CsCdBiBr6 (P312) by SOGGA => computed band gap 3.53 eV
CsRb2NbSe3Te (Cm), +2% uniaxial strain along [010] by MS0 => computed band gap 2.16 eV
Fr$_{3}$OBr (No. 194) by HSE => computed band gap 2.34 eV
BaAuNaTeSe (No. 3) by HSE => computed band gap 2.70 eV